Simulation summary

Calculations on orthorhombic CaAu5Si2 (Immm) (under uniaxial strain of +0.5% in the [010] direction) with PBEsol yield a volume of 18.6 Å³/atom.
With PET-OMat-S (machine-learned potential), we obtain for tetragonal CrPt4RhP (P4/mmm) a shear modulus (Hill average) of 74.53 GPa, a Young's modulus (Hill average) of 198.0 GPa, an elastic constant C11 of 278.9 GPa, an elastic constant C12 of 182.0 GPa, an elastic constant C13 of 134.3 GPa and an elastic constant C33 of 278.3 GPa.
Calculations on tetragonal SrLa3Mg4 (I4_1/amd) with v2-sregTM yield a density of states within about 0.4 eV of the Fermi level of 1.071 states/eV per atom.
With SevenNet-0 (machine-learned potential), we obtain for PdNiCuIn (Pmmm) a lowest optical phonon at the zone centre (negative if imaginary) of 78.00 cm⁻¹.
With BEEF-vdW, we obtain for rhombohedral Zn5Se4Te (R3m) a mean electron mass of 0.09 m_e.
With evGW@r2SCAN, we obtain for cubic La3Li3Sb4 (I-43d) a calculated band gap of 0.45 eV.
Calculations on LaBiO4 (C2/c) (+1% uniaxial strain along [010], other dimensions held) with HSE06 yield a calculated smallest direct gap of 2.650 eV, an energy relative to the unstrained cell of 0.467 meV/atom and a uniaxial stress, positive in tension of 1.527 GPa.
Calculations on tetragonal Mg3NbAu4 (P4/mmm) (biaxial ε_∥ = +2%, (001) plane) with r2SCAN yield a strain normal to the (001) plane of -3.056 %.
Calculations on rhombohedral Ag2Zn3Tl3 (R32) with PBEsol yield an energy of formation of 0.18 eV/atom.
Calculations on CoNi12Cu3 (P4/mmm) with HSE06 yield a net moment of 0.69 μB/atom.
With PBE0, we obtain for rhombohedral ScGe3O6H3 (R3m) a calculated smallest direct gap of 4.096 eV.
Calculations on trigonal VNb2CN2 (P-3m1) with r2SCAN (remark: doubtful: a missing or small moment may come from starting with too little spin, or none) yield a density of 7.476 g/cm³, a mean distance to the nearest neighbour of 2.145 Å, a lattice constant a of 3.073 Å, a lattice constant c of 7.514 Å and a mean distance from the V site to its 6 nearest neighbours of 2.108 Å.